Formula, Symmetry, Case, Functional, Remark, Result
the aqueous cleavage of the Si-O bond of Si(CH3)2-O in the ring Si(CH3)2O(SiH2O)3 (a cluster model of a low-k organosilicate) by HF2⁻, -, "3 further explicit waters, etchant at 1 mol/L, associative path", ωB97M-V/SMD//B3LYP-D4, this method missed its lab check; the change with temperature is unreliable, "Gibbs energy barrier at 80 °C (largest rise from the reactants or any minimum reached first) 82.2 kJ/mol; log10 of the Eyring rate per bond in s⁻¹ (80 °C, 1 mol/L of etchant) 0.7"
reaction Ni(acac)2* → Ni(CH3C(O)CHC(CH2)O)(acac)* + H* on Ni/Si-terminated NiSi(111) precovered with 1.3 acac per nm², -, "1.54 nm² cell, acac: acetylacetonate", harmonic transition-state theory on rev-vdW-DF2, "this method missed its lab check on clean surfaces' barriers; may be too fast, as any rise to the separated fragments isn't counted", "log10 of the forward rate constant in s⁻¹ (200 °C) 1.8; log10 of the forward rate constant in s⁻¹ (300 °C) 3.7; log10 of the forward rate constant in s⁻¹ (400 °C) 5.0; log10 of the reaction probability per collision from the gas (300 °C, if the layer doesn't block it) -1.6"
monoclinic (P21/c) HfO2 with Mg on 3.12% of the cation sites and Mo on 3.12% of the cation sites, -, "stress-free, one quasi-random Hf30MgMoO64 cell", r²SCAN+rVV10, -, monoclinic angle 99.2 degrees; volume per cation site 34.07 Å³
a-In–Ga–Zn–O with cation ratio In:Ga:Zn = 10:1:1, -, "O atom (bonded to 3 In and 1 Ga at 1.90 to 2.29 Å), melt-quench model no. 5, without defects", LAK on r²SCAN geometries, such values missed their lab check; a learned potential made the glass, quadrupole coupling C_Q of ¹⁷O -1.51 MHz
vacant O site near the boundary between non-crystalline HfO2 and non-crystalline SiO2, -, 0.8 angstroms inside the SiO2 (amorphous) from interface 1, r²SCAN, one site in one model; one charge is only metastable; the same calculation in HSE06 missed its lab check, transition level above valence band of amorphous HfO2 (0/-1) 5.66 eV
wurtzite aluminum nitride, "P63mc, hexagonal", "hafnium on the aluminum site complexed with oxygen on the nitrogen site, in the q = 0 charge state", r²SCAN, such values missed their lab check, "initial-state N 1s binding-energy shift from the perfect crystal (one atom 2.5 Å from the defect's centre) -0.14 eV; initial-state N 1s binding-energy shift from the perfect crystal (mean over 2 atoms 2.9 Å from the defect's centre) 0.28 eV; initial-state N 1s binding-energy shift from the perfect crystal (mean over 2 atoms 3.1 Å from the defect's centre, the lower in value of 2 sorts there) -0.45 eV; initial-state N 1s binding-energy shift from the perfect crystal (mean over 2 atoms 3.1 Å from the defect's centre, the higher in value of 2 sorts there) 0.31 eV; initial-state N 1s binding-energy shift from the perfect crystal (one atom 3.3 Å from the defect's centre) 0.00 eV; initial-state N 1s binding-energy shift from the perfect crystal (mean over 2 atoms 3.5 Å from the defect's centre) 0.13 eV"
Ru(C2H5)Cp(CO)2 adsorbed on Ru(10-11), -, -, rev-vdW-DF2, "this method missed its lab check on binding energies; some starts fell apart, so it may be short-lived", harmonic free energy of adsorption at 10 Pa (200 °C) -2.11 eV; harmonic free energy of adsorption at 10 Pa (300 °C) -1.77 eV; harmonic free energy of adsorption at 10 Pa (400 °C) -1.45 eV
Ge-Ge bond of the SiGe cluster model GeH(SiH3)2-GeH3 undergoing oxidation by peroxyacetic acid in aqueous solution, -, "etchant conc. 1 M, single-step oxidation, 3 added explicit H₂O", LC-ωPBE-D3(BJ)/SMD//B3LYP-D4, "this method missed its lab check; B3LYP-D4 and ωB97M-V disagree, so the saddle may be misplaced; ωB97M-V's barriers for Ge and SiGe are far above those from measured etch rates", "log10 of the Eyring rate per bond in s⁻¹ (25 °C, 1 mol/L of etchant) -18.5"
"MoI4 + CH3CH(CH3)OH → Mo(CH3CH(CH3)O)I3 + HI (protonolysis, gas phase)", -, -, ωB97M-V//ωB97X-D3(BJ), this method missed its lab check on transition metals' reaction enthalpies, reaction enthalpy at 298 K 2.1 kJ/mol; Gibbs energy of reaction at 100 °C and 1 bar 5.9 kJ/mol; Gibbs energy of reaction at 200 °C and 1 bar 7.3 kJ/mol; Gibbs energy of reaction at 300 °C and 1 bar 8.5 kJ/mol; Gibbs energy of reaction at 400 °C and 1 bar 9.8 kJ/mol
"Al-doped t-ZrO2 (P42/nmc, 6.25% cation substitution, 1.56% of O sites vacant for charge compensation, dopants filling successive cation planes normal to the polar-phase c axis)", -, "variable-cell relaxation to zero stress, Zr30Al2O63 supercell", r²SCAN+rVV10, -, mean Born effective charge of Al 3.25 e; mean Born effective charge of Zr 5.37 e; mean Born effective charge of O -2.66 e
an extra La atom in amorphous In2O3, -, "charge +3, Fermi level at mid-gap, mean over cells' lowest sites", HSE06 on r²SCAN geometries, not checked against measurements; a learned potential made the glass, solution energy (against a free La atom) -12.93 eV
a-In–Ga–Zn–O with cation ratio In:Ga:Zn = 1:3:6, -, "O atom (bonded to 4 Zn; 3.81 Å from the defect) at an O vacancy (charge 0; the missing O was bonded to 1 Ga and 3 Zn; nearest metals Zn at 1.5 Å, Ga at 2.2 Å, Zn at 2.4 Å, Zn at 2.6 Å and Ga at 3.1 Å)", HSE06 on r²SCAN geometries, such values missed their lab check; a learned potential made the glass; it may ionize in a larger cell, quadrupole coupling C_Q of ¹⁷O 2.05 MHz
clean Ge(111)-2×2 with adatoms, -, "reaction GeCl4(g) → GeCl3* + Cl* (dissociative adsorption; GeCl3 goes to the Ge rest atom and Cl to the Ge adatom) at an adatom and the nearest rest atom (bare Ge and bare Ge), 1.66 nm² cell", r²SCAN+rVV10, the saddle may be that of another motion, Ge-Ge distance at the transition state (a bond that the reaction forms) 2.55 Å; Cl-Ge distance at the transition state (a bond that the reaction forms) 3.84 Å; Ge-Cl distance at the transition state (a bond that the reaction breaks) 2.32 Å; lower bound on the transition state's imaginary frequency 31 cm-1
TiI4* on Al-terminated Al3Ti(110) precovered with 17.1 Al*/nm², -, supercell area of 1.4 nm², rev-vdW-DF2, an adsorbed state may be short-lived; it may split as it lands, net Bader charge on the adsorbate -1.45 e; work function change on adsorption 0.25 eV; highest harmonic wavenumber of the adsorbate 190 cm-1
clean Si(001)-2×1, -, "band of the Ge-B stretch of BH2 bonded to two Ge (the higher in wavenumber of 2 such; one mode per cell) at the reacting site after the step BH3(g) → BH2* + H* (at the two atoms of one dimer (bare Ge and bare Ge)), 2.4 nm² cell", PBEsol, not checked against measurements; the product may have lower forms, "infrared intensity (per cell, field normal to the surface) 0.4 km/mol"
interstitial B at the coincidence interface of Si-terminated NiSi2(111) with O-terminated α-quartz SiO2(0001), -, "area per solute 0.88 nm², supercell with 7:4 surface cells, rotation angle 19.1°, in-plane strains in SiO2 of 2.4% and 2.4%", r²SCAN, "not checked against measurements; an idealized interface, with no sites tried inside the SiO2; the partner has distorted; may depend strongly on the coverage; the conductor would break within itself first; the bare oxygen-rich face may have a lower form", free-surface segregation energy from an interstitial site in bulk NiSi2 (negative if bound) (solute on the NiSi2 fracture surface) -3.78 eV
α-alumina, "R-3c, rhombohedral", "lanthanum on the aluminum site complexed with an oxygen vacancy, net magnetization 0 μB (q = 0), 1 μB (q = -1)", HSE06, such values missed their lab check, "relaxation energy (charge 0, from the geometry of charge -1) 1.27 eV; Huang Rhys factor (charge 0, from the geometry of charge -1) 27; effective phonon energy (charge 0, along the 0/-1 configuration coordinate) 38 meV; relaxation energy (charge -1, from the geometry of charge 0) 1.29 eV; Huang Rhys factor (charge -1, from the geometry of charge 0) 27; effective phonon energy (charge -1, along the 0/-1 configuration coordinate) 39 meV"
"gallium zinc oxide (amorphous, 1 Ga per 1 Zn)", -, "Ga atom (bonded to 4 O; 2.90 Å from the defect) at an O vacancy holding one H (charge +1; as H on metal; the missing O was bonded to 1 Ga and 2 Zn; nearest metals Zn at 1.7 Å, Zn at 2.0 Å, Ga at 2.9 Å, Ga at 3.0 Å and Ga at 3.4 Å)", r²SCAN, "not checked against measurements; a learned potential made the glass; without the cell's charged background, about 0.2 eV higher per unit of positive charge; with the core hole its sign may differ", initial-state Ga 1s binding-energy shift (relative to its element's mean in the defect-free film) 0.41 eV; initial-state Ga 1s binding-energy shift (relative to the same atom without the defect) 0.52 eV
Ni-site Al substitution at the coincidence interface joining Pnma NiSi(010) to two-layer graphene, -, "substituting for Ni 1.4 Å from the interface plane, one solute atom per 1.13 nm², matched at 4:21 surface cells, rotated by 12.6°, graphene strained by 2.4% and 1%", r²SCAN+rVV10, "not checked against measurements; an idealized interface, with no sites tried inside the graphene", segregation energy from a substitutional site in bulk NiSi (negative if bound) -2.05 eV
"HfO2 (polar orthorhombic, No. 29) doped with Si and Ti on 6.25% and 6.25% of the cation sites respectively", -, "no applied stress, one quasirandom Hf28Si2Ti2O64 supercell, single-domain homogeneous reversal by way of the T phase (P4_2/nmc)", HSE06 on r²SCAN+rVV10 geometries, not checked against measurements; the polar phase is strongly distorted; the tetragonal structure is distorted, switching barrier 30.0 meV per formula unit
silica, -, "O primary knock-on atom (PKA), low-quartz structure, struck atom bound to 2 Si, 0 K box of 180 atoms, launched ca. 3° off the [10-10] direction and 28° off a direct hit on a bonded atom, Si lying 1.4 Å ahead at a lateral offset of 0.8 Å", r²SCAN molecular dynamics, -, greatest kinetic energy of any other atom (after a recoil of 11.9 eV) 3.8 eV; greatest kinetic energy of any other atom (after a recoil of 14.3 eV) 4.6 eV; greatest kinetic energy of any other atom (after a recoil of 17.2 eV) 5.4 eV; greatest kinetic energy of any other atom (after a recoil of 20.6 eV) 6.5 eV; greatest kinetic energy of any other atom (after a recoil of 24.8 eV) 7.7 eV; greatest kinetic energy of any other atom (after a recoil of 29.7 eV) 9.0 eV
atomic boron adsorbed as a layer on Ir(100), -, supercell area of 1.19 nm², r²SCAN+rVV10//rev-vdW-DF2, the surface itself rearranges; lies above a mixture of thinner and denser layers in rev-vdW-DF2, "mean formation energy per adsorbate (13.4 per nm², against BH3(g) and H2(g)) -1.94 eV"
h-boron nitride, "P63/mmc, hexagonal", "aluminum on the boron site complexed with carbon on the boron site, at the measured lattice, charge 0, spin 1/2, about C1 symmetry, nucleus: Al with 4 N at 1.75 to 2.09 Å, part of the defect, 2.72 Å from the atom with the most spin", HSE06, the isotropic part lacks core polarization, isotropic ²⁷Al hyperfine coupling a 23.7 MHz; axial ²⁷Al hyperfine coupling b (A∥ = a + 2b) 2.60 MHz
amorphous HfO2 surface with OH at an areal density of 6.7 nm⁻², -, "S atom (in a molecule with no bond to the surface; bonded to 2 C) of intact adsorbed thiophene, adsorption density 0.84 nm⁻²", r²SCAN on r²SCAN+rVV10 geometries, "one small patch, and a learned potential made the glass", "Bader charge of S (ground state) 0.21 e; Bader charge of S (with the core hole, counting its charge) 0.00 e; adsorbate's gain of Bader electrons with the core hole (which overstates the charge transfer) 0.12"
interstitial Si near the interface of Si4O5N2 on Si(001), -, "1.6 Å into the Si from interface 1, bonded to 1 N + 1 O + 1 Si at charge +2, bonded to 2 Si at charge -1, Fermi level at the VBM of Si, against Si", r²SCAN, one site in one model; the defect moves or rebonds away from this site; not checked against measurements, formation energy (charge +1) 2.99 eV; formation energy (charge 0) 2.01 eV
hafnium nitride, "Fm-3m, cubic", "Ar at a vacancy trap on the N sublattice, Ar coordinated by 6 Hf and 12 N", r²SCAN+rVV10 on rescaled r²SCAN geometries, "not checked against measurements; the small cell strains the interstitial, raising its energy", "binding energy of interstitial Ar to the vacancy (positive if they attract, without zero-point energy) 3.91 eV; binding energy of interstitial Ar to the vacancy (positive if they attract, with zero-point energy from r2SCAN) 3.93 eV"
low-density amorphous structure of InGaZnO4 at 5.24 grams per cubic centimetre, -, "In atom (bonded to 5 O; 3.74 Å from the defect) at an O vacancy with one H 2.3 Å away (charge +1; as H on metal; the missing O was bonded to 1 In, 1 Ga and 1 Zn; the metals nearest to the vacant site are In at 2.1 Å, Zn at 2.4 Å, Ga at 3.3 Å, In at 3.5 Å and Zn at 3.7 Å)", LAK on r²SCAN geometries, "such values missed their lab check, which had only other elements; a learned potential made the glass; includes a lasting rearrangement of the glass", quadrupole coupling C_Q of ¹¹⁵In 250 MHz
"RhAl(110)/SiO2(0001) coincidence interface (α-quartz, O-terminated), Mo on Rh site", -, "substitutional at the most loosely packed Rh site, 1.25 nm² per solute, 10:6 supercell matching, rotation 0°, in-plane strain in SiO2 of 0.9% and -1.1%", r²SCAN, "not checked against measurements; an idealized interface, with no sites tried inside the SiO2; the partner has distorted", segregation energy from a substitutional site in bulk RhAl (negative if bound) -1.93 eV
SiI4* → SiI3* + I* on Co/Si-terminated CoSi2(110), -, -, harmonic transition-state theory on rev-vdW-DF2, this method missed its lab check on barriers, "log10 of the forward rate constant in s⁻¹ (200 °C) 12.1; log10 of the forward rate constant in s⁻¹ (300 °C) 12.2; log10 of the forward rate constant in s⁻¹ (400 °C) 12.3; log10 of the backward rate constant in s⁻¹ (300 °C, per site at unit coverages) -0.9; log10 of the reaction probability per collision from the gas (300 °C) 0.0"
interstitial Co in amorphous La2Hf2O7, -, "total cell charge +1, mean over cells of the lowest-energy site", r²SCAN, a learned potential made the glass, Bader charge of Co 0.77 e; net spin moment 2 μB
wurtzite GaN, P63mc, "Be on Ga's site next to P on N's site, charge 0, Cs symmetry, local vibrational mode: the 5th highest of 6, in a phonon gap", r²SCAN, "its lab check passed, but had no case like this", harmonic wavenumber 412 cm-1
adsorbate-free monoclinic ZrO2(001) surface, -, "ordered monolayer of the amine C12H27N (R-NH2 → RNH2*, R = dodecyl)", r²SCAN+rVV10 on rev-vdW-DF2 geometries, "this kind of calculation missed its lab check; at one density or more, includes a rearrangement of the surface", packing density with the lowest energy per molecule (out of 2.48 and 3.73) 2.48 molecules/nm²